With HSE06, we obtain for an O-vacancy defect near the HfO2(100) (orthorhombic)/SiO2 (amorphous) interface (distance into orthorhombic HfO2 from interface 1: 0.7 Å, site with 2 Hf bonds) (remark: one site in one model) a net spin polarization N↑ − N↓ in charge state +2 of 0.00 μ_B and a shortest Hf···Hf separation across the vacancy, charge state +2 of 3.92 angstrom.